Calculated properties

Q: What does r2SCAN on HSE06 geometries give for a pair made of substitutional Nb on the Hf site and substitutional Si on the Hf site (Nb_Hf–Si_Hf) in monoclinic HfO2 (P2_1/c) (charge -2, spin 1/2, about C1 symmetry, nucleus: Nb with 7 O at 2.09 to 2.30 Å, part of the defect and with the most spin) (remark: transition-metal guests' couplings missed their lab check; may be spin-contaminated; much of the isotropic part may be the PAW potential's error; the PAW potential put a test molecule's isotropic part far off; the orbital term is left out, and may be large; in a test radical the isotropic part was over 25% off the all-electron value)?
A: The isotropic part of the ⁹³Nb hyperfine tensor is -503 MHz.